NbMo₅(010) surface (C2/m), 8.9 Å thin film by r2SCAN (remark: doubtful) → electronic density of states near the Fermi level (within about 0.2 eV) 0.705 states/eV per atom
Cd5S2Se3 (C2), neutral S-on-Se antisite (site 2 of 2), 40-atom cell, from the pure elements by vdW-DF2 (remark: doubtful: it includes the strain energy of another functional's geometry) → E_form -0.51 eV